Compound & Symmetry & System & Theory & Remark & Result & experimental value \\
\hline
GdBrCl & P63mc & - & DFT-HSE06 & - & theoretical E_g 1.14 eV & - \\
In8C & R-3m & - & DFT-r2SCAN & - & volume per atom 24.8 Å^3/atom & - \\
YZrO2N & P63cm & - & DFT-r2SCAN & - & ρ 5.39 g/cm³; formation energy with respect to competing phases -20 meV/atom; E_coh 7.22 eV/atom & - \\
ZnInSnSb3 & P3m1, trigonal & - & DFT-r2SCAN & - & heat of formation -0.10 eV/atom & - \\
MgCo8Ru3 & P-3m1, trigonal & - & DFT-r2SCAN & - & magnetic moment 1.38 μB per atom & - \\
Nb2Mn3Al & P63/mmc & (0001) surface & DFT-r2SCAN & - & surface formation energy 2.24 J/m² & - \\
Re2RuZn2P3 & Pm, monoclinic & - & r2SCAN+rVV10 & the magnetic order is undecided & magnetic moment 0.05 μB per atom & - \\
NaBaAlWO6 & P63mc & - & DFT-r2SCAN & - & magnetic moment 0.00 μB per atom & - \\
La2Ge2AsN5 & P212121, orthorhombic & NM calculation & DFT-r2SCAN & - & volume per atom 15.4 Å^3/atom & - \\
Mn2HfSe4 & Cmmm, orthorhombic & - & DFT-HSE06 & - & theoretical direct gap E_g^dir 1.81 eV & - \\
La3Rh2Ge4 & C2/m & (20-1) surface & DFT-r2SCAN & - & surface formation energy 1.06 J/m² & - \\
P4O9 & Pnma, orthorhombic & - & r2SCAN+rVV10 & - & theoretical direct gap E_g^dir 5.60 eV & - \\
AuGaTiS4 & P-1 & - & r2SCAN+rVV10 & - & heat of formation -0.83 eV/atom & - \\
BaNi2Cu2Au2ZnSn2 & P-6m2, hexagonal & - & DFT-r2SCAN & - & volume per atom 18.2 Å^3/atom & - \\
SrSn2Sb2As4 & P-3m1, trigonal & - & G0W0 from HSE06 with spin-orbit coupling & - & E_inv (G0W0, negative for inverted bands) -0.80 eV; classification margin from one-shot GW 0.53 eV; lasting inversion energy E_inv at the G_0W_0 level -0.53 eV & - \\
pyrite-type CuS2 & - & - & r2SCAN+rVV10 & - & ρ 4.44 g/cm³; formation energy with respect to competing phases -20 meV/atom; E_coh 3.64 eV/atom; electronic DOS g(E_F) 0.48 per eV per atom & density = 4.24 g/cm³ (pyrite type) \\
LiCuTe & P4/nmm, tetragonal & - & an optimally tuned hybrid with spin-orbit coupling & - & theoretical E_g 2.09 eV & - \\
Mg3RhO6 & Ia-3, cubic & - & DFT-HSE06 & - & theoretical E_g 1.31 eV & - \\
hexagonal MnNiGe & P63/mmc, hexagonal & - & DFT-r2SCAN & - & ρ 7.89 g/cm³; E_coh 4.21 eV/atom; electronic DOS g(E_F) 0.306 per eV per atom & - \\
Zn4As2Se & P2/m, monoclinic & - & r2SCAN+rVV10 & - & volume per atom 21.0 Å^3/atom & - \\
CuAuSe & P21/m, monoclinic & - & r2SCAN+rVV10 & - & ρ 10.06 g/cm³; formation energy with respect to competing phases 33 meV/atom; E_coh 3.64 eV/atom; electronic DOS g(E_F) 0.35 per eV per atom & - \\
(11-23) Nb2Fe3Al surface & P63/mmc, hexagonal & - & DFT-r2SCAN & - & surface formation energy 2.68 J/m² & - \\
Nb2VO5 & Cmcm, orthorhombic & - & r2SCAN+U & - & volume per atom 11.2 Å^3/atom & - \\
(0001) Li2Pd(OH)6 surface & P-3, trigonal & - & r2SCAN+rVV10 & - & surface formation energy 0.38 J/m² & - \\
NaSr3Nb6W3Te3O36 & P1 & - & DFT-r2SCAN & - & volume per atom 13.4 Å^3/atom & - \\
(0001) TiNb4Te8 surface & P63/mmc, hexagonal & - & DFT-r2SCAN & - & work function 3.73 eV & - \\
CaMgTe2 & I-42d, tetragonal & - & DFT-HSE06 & - & volume per atom 38.8 Å^3/atom & - \\
Sr3LaZrNb3O12 & C2/c, monoclinic & - & DFT-r2SCAN & - & volume per atom 13.4 Å^3/atom & - \\
(001) NbV3Mn6 surface & P4/mmm, tetragonal & - & DFT-r2SCAN & - & surface formation energy 2.08 J/m² & - \\
NiPtS2 & Pmc21, orthorhombic & - & r2SCAN+rVV10 & - & magnetic moment 0.00 μB per atom & - \\
Hf4CoPd11 & C2/m, monoclinic & - & DFT-r2SCAN & - & volume per atom 15.6 Å^3/atom & - \\
SrSc3As3 & C2/m & - & DFT-r2SCAN & - & heat of formation -1.38 eV/atom & - \\